Task: estimate the r²SCAN+D3(BJ) result for a sheet of tetragonal LaOBiS₂ (1-layer slab).
Answer: electron affinity 4.2 eV

Task: estimate the DFT-LDA result for a (112̄0)-oriented GaAlNP surface [R3m, No. 160] (film thickness 7.1 Å).
Answer: surface energy 0.7 J/m2

Q: What does DFT (PBE) give for FeCoNi₂ [Pmm2, No. 25]?
A: The net magnetic moment is 1.4 μB/atom.

Task: estimate the DFT (PBEsol) result for Ru₂NiAl₃ [Cmmm, No. 65] (with +0.75% equibiaxial strain applied parallel to (001)) (remark: doubtful).
Answer: density of states within about 0.4 eV of the Fermi level 0.325 states/eV per atom

Task: estimate the DFT (PBEsol) result for a neutral Se vacancy in WMoSe2Te2 [P-6m2] (24-atom cell).
Answer: computed gap between filled and empty levels 0.000 eV

Q: What does DFT-LDA give for α-quartz BeF2 [P3121]?
A: The computed band gap is 8.2 eV.

Q: What does BLYP give for Si₅C₄Ge [Cm, No. 8]?
A: The density of states within about 0.4 eV of the Fermi level is 0.094 states/eV per atom.

Task: estimate the DFT (PBEsol) result for the (110) surface of BiNbTe4 [Imma] (8.5 Å film).
Answer: mean distance to the nearest neighbour 2.741 Å, distance between the film's outermost nuclei 6.151 Å and shortest distance between two atoms 2.628 Å

Q: What does WC give for a (110)-oriented Na₃Cl₂Br surface [I4/mmm, No. 139] (film thickness 11.4 Å)?
A: The electron affinity is 1.8 eV.

Q: What does PET-OMat-S (machine-learned potential) give for Ti₃AlN [Pm3̄m, No. 221]?
A: The highest zone-centre vibration of the computed cell is 634.1 cm⁻¹.

Q: What does RPBE give for the (110) surface of MoFeCuMg [P4mm] (5.6 Å film)?
A: The net magnetic moment is 0.6 μB/atom.

Task: estimate the rev-vdW-DF2 result for a (010)-oriented Ti₄CN₃ surface [C2/m, No. 12] (film thickness 7.5 Å).
Answer: work function 3.6 eV